DFT results

| crystal | symmetry | case | functional | result |
|---|---|---|---|---|
| Hf-Zr-Fe compound Hf$_{3}$Zr$_{2}$Fe$_{2}$ | C2/m, monoclinic | (100) surface, terminated by Hf over Hf and Zr | DFT-r2SCAN | electron work function 3.42 eV |
| VOs | Pm-3m | (100) surface, ending in Os over V | DFT-r2SCAN | electron work function 4.38 eV |
| Zr$_{2}$N (zirconium nitride) | P4$_{2}$/mnm, tetragonal | (100) surface, terminated by Zr over N | DFT-r2SCAN | tensile surface stress τ averaged over in-plane directions 5.3 N/m |
| GdNO$_{5}$H$_{2}$ (10$\bar{1}$) | P2$_{1}$, monoclinic | terminated by half a plane of O over N (out of NO), O (out of GdO), O, Gd (out of GdO), O (out of NO), H, H, half a plane of O and 2 O | r2SCAN+rVV10 | atom-projected moment m of the Gd atoms closest to the surface 6.87 μ_B |